Formula & Symmetry & Case & Method & Remark & Result & measured \\
\hline
Mg2YAs2 & P-3m1, No. 164 & - & DFT (r2SCAN) & - & density of electronic states g(E) within roughly 0.2 eV on either side of the Fermi level 0.315 states/eV per atom; G_VRH 42.69 GPa; Young's modulus (Voigt–Reuss–Hill average) 106.6 GPa; elastic stiffness constant C11 120.0 GPa; elastic stiffness constant C12 48.65 GPa; elastic stiffness constant C13 45.34 GPa & - \\
Hf2C & P-31m, No. 162 & - & SOGGA11 & - & density of electronic states g(E) within roughly 0.2 eV on either side of the Fermi level 0.877 states/eV per atom & - \\
Hf2Ta3N4 & P-3m1, No. 164 & - & DFT (PBEsol) & - & density of electronic states g(E) within roughly 0.2 eV on either side of the Fermi level 0.336 states/eV per atom; G_VRH 126.4 GPa; Young's modulus (Voigt–Reuss–Hill average) 332.7 GPa; elastic stiffness constant C11 489.0 GPa; elastic stiffness constant C12 195.8 GPa; elastic stiffness constant C13 217.3 GPa & - \\
Al4N2PAs & Pmm2 & - & DFT (r2SCAN) & - & density of electronic states g(E) within roughly 0.2 eV on either side of the Fermi level 0.093 states/eV per atom & - \\
CuGaSe2 & P3m1, No. 156 & - & OFR2 & - & density of electronic states g(E) within roughly 0.2 eV on either side of the Fermi level 0.162 states/eV per atom; average electron speed at the Fermi level 2.516 10⁵ m/s & - \\
TiMoGeSi3 & C2, No. 5 & - & DFT-LDA & - & density of electronic states g(E) within roughly 0.2 eV on either side of the Fermi level 0.406 states/eV per atom & - \\
Si5C3 & Amm2, No. 38 & P = 16 GPa & GFN1-xTB (tight binding) & - & density of electronic states g(E) within roughly 0.2 eV on either side of the Fermi level 0.218 states/eV per atom & - \\
La2CdO2 & I4/mmm, No. 139 & - & DFT (r2SCAN) & - & density of electronic states g(E) within roughly 0.2 eV on either side of the Fermi level 0.569 states/eV per atom; G_VRH 23.96 GPa; Young's modulus (Voigt–Reuss–Hill average) 62.99 GPa; elastic stiffness constant C11 111.3 GPa; elastic stiffness constant C12 43.80 GPa; elastic stiffness constant C13 37.82 GPa & - \\
Rh2PtNiAl4 & R-3m, No. 166 & +1.5% shear deformation between [1-100] and [0001] & DFT-LDA & - & density of electronic states g(E) within roughly 0.2 eV on either side of the Fermi level 0.567 states/eV per atom & - \\
TiRh2 & Cmmm, No. 65 & (001)-plane biaxial strain: +0.5% & DFT (PBEsol) & - & density of electronic states g(E) within roughly 0.2 eV on either side of the Fermi level 0.694 states/eV per atom; elastic strain energy 0.778 meV per atom; half-trace of the in-plane stress tensor (compression negative) 1.686 GPa & - \\
CdAg6Al & P-6m2, No. 187 & - & DFT (r2SCAN) & - & density of electronic states g(E) within roughly 0.2 eV on either side of the Fermi level 0.320 states/eV per atom & - \\
hexagonal Ni3In & - & -2.4% strain along [1-100], no Poisson relaxation & WC & - & density of electronic states g(E) within roughly 0.2 eV on either side of the Fermi level 1.116 states/eV per atom; near-EF spin polarization -38.72 %; highest spin moment of any atom 0.191 μ_B & - \\
Sn3Ge2C & I-4m2 & - & rev-vdW-DF2 & - & density of electronic states g(E) within roughly 0.2 eV on either side of the Fermi level 0.161 states/eV per atom; G_VRH 31.49 GPa; Young's modulus (Voigt–Reuss–Hill average) 79.39 GPa; elastic stiffness constant C11 98.13 GPa; elastic stiffness constant C12 31.47 GPa; elastic stiffness constant C13 37.91 GPa & - \\
TaAgCu2 & I4/mmm & on the lattice of TaRuCu2 & PBEsol+SOC & - & density of electronic states g(E) within roughly 0.2 eV on either side of the Fermi level 0.891 states/eV per atom; average electron speed at the Fermi level 2.759 10⁵ m/s & - \\
Li2AgSn & F-43m, No. 216 & - & vdW-DF2 & - & density of electronic states g(E) within roughly 0.2 eV on either side of the Fermi level 0.305 states/eV per atom; average electron speed at the Fermi level 9.093 10⁵ m/s; Drude plasma energy ħω_p averaged over directions 5.927 eV; directionally averaged resistivity–mean free path product 13.19 10⁻¹⁶ Ω m² & - \\
TiSn2Se6 & P-31m, No. 162 & - & MS2 & - & density of electronic states g(E) within roughly 0.2 eV on either side of the Fermi level 0.144 states/eV per atom & - \\
SrIrGe2 & R-3m, No. 166 & - & DFT (PBEsol) & - & density of electronic states g(E) within roughly 0.2 eV on either side of the Fermi level 0.590 states/eV per atom; average electron speed at the Fermi level 4.142 10⁵ m/s; G_VRH 33.55 GPa; Young's modulus (Voigt–Reuss–Hill average) 88.98 GPa; elastic stiffness constant C11 178.3 GPa; elastic stiffness constant C12 92.37 GPa & - \\
PdNi2Ga & P4/mmm, No. 123 & (110)-plane biaxial strain: +1.6% & WC & - & density of electronic states g(E) within roughly 0.2 eV on either side of the Fermi level 0.946 states/eV per atom; average electron speed at the Fermi level 2.448 10⁵ m/s; near-EF spin polarization -43.97 %; highest spin moment of any atom 0.343 μ_B & - \\
Pd3Zn & Pm-3m, No. 221 & - & DFT (r2SCAN) & doubtful & density of electronic states g(E) within roughly 0.2 eV on either side of the Fermi level 0.987 states/eV per atom & - \\
Heusler TiCu2In & Fm-3m, No. 225 & - & r²SCAN-L & - & density of electronic states g(E) within roughly 0.2 eV on either side of the Fermi level 0.496 states/eV per atom; average electron speed at the Fermi level 4.313 10⁵ m/s & - \\
Zn7Sb & P-6m2, No. 187 & - & OFR2 & doubtful & density of electronic states g(E) within roughly 0.2 eV on either side of the Fermi level 0.388 states/eV per atom & - \\
L12 CoPt3 & - & - & r²SCAN+SOC & doubtful: the run may have ended in a false, metastable or unconverged electronic or spin state & density of electronic states g(E) within roughly 0.2 eV on either side of the Fermi level 1.361 states/eV per atom; highest spin moment of any atom 2.235 μ_B; magnitude of the largest atomic orbital magnetic moment 0.082 μ_B & ordered moment = 1.64 μB (L1_2 ordered, for Co, bulk, chemically ordered, polarized neutron scattering) \\
Zr2Si & I4/mcm, No. 140 & - & hybrid DFT (HSE06) & - & density of electronic states g(E) within roughly 0.2 eV on either side of the Fermi level 0.259 states/eV per atom & - \\
beta-MoB & Cmcm, No. 63 & - & r²SCAN-L & - & density of electronic states g(E) within roughly 0.2 eV on either side of the Fermi level 0.455 states/eV per atom; average electron speed at the Fermi level 5.705 10⁵ m/s & - \\
RhIn2 & Cmc21, No. 36 & uniaxial strain ∥ [001]: -3% & DFT (r2SCAN) & - & density of electronic states g(E) within roughly 0.2 eV on either side of the Fermi level 0.433 states/eV per atom; elastic strain energy 3.844 meV per atom; longitudinal stress in uniaxial tension (+) or compression (−) -1.816 GPa & - \\
VMo2NbC4 & Cmmm & - & HSE12s & - & density of electronic states g(E) within roughly 0.2 eV on either side of the Fermi level 0.407 states/eV per atom & - \\
Ta3Mo4 & R-3m, No. 166 & - & DFT (PBEsol) & - & density of electronic states g(E) within roughly 0.2 eV on either side of the Fermi level 0.472 states/eV per atom; G_VRH 107.4 GPa; Young's modulus (Voigt–Reuss–Hill average) 282.0 GPa; elastic stiffness constant C11 391.2 GPa; elastic stiffness constant C12 175.9 GPa; elastic stiffness constant C13 194.7 GPa & - \\
hcp Ru & P63/mmc, No. 194 & uniaxial strain ∥ [1-100]: -2% & MS2 & - & density of electronic states g(E) within roughly 0.2 eV on either side of the Fermi level 0.782 states/eV per atom; average electron speed at the Fermi level 6.629 10⁵ m/s & - \\
BaRu2Sn2 & I4/mmm, No. 139 & - & vdW-DF-cx & - & density of electronic states g(E) within roughly 0.2 eV on either side of the Fermi level 0.420 states/eV per atom & - \\
CoNiCuAl3 & P3m1, No. 156 & (11-20)-plane biaxial strain: +1.6% & r²SCAN+rVV10 & - & density of electronic states g(E) within roughly 0.2 eV on either side of the Fermi level 0.390 states/eV per atom; Drude plasma energy ħω_p averaged over directions 4.884 eV; directionally averaged resistivity–mean free path product 12.59 10⁻¹⁶ Ω m²; elastic strain energy 6.343 meV per atom; half-trace of the in-plane stress tensor (compression negative) 5.129 GPa & - \\
CaMgAu2 & P4/mmm, No. 123 & +2.4% shear deformation between [100] and [001] & DFT-LDA & - & density of electronic states g(E) within roughly 0.2 eV on either side of the Fermi level 0.394 states/eV per atom; average electron speed at the Fermi level 8.241 10⁵ m/s; elastic strain energy 1.067 meV per atom; shear stress component 0.787 GPa & - \\
BaCaAuAg & Amm2, No. 38 & - & hybrid DFT (HSE06) & - & density of electronic states g(E) within roughly 0.2 eV on either side of the Fermi level 0.569 states/eV per atom; average electron speed at the Fermi level 4.871 10⁵ m/s & - \\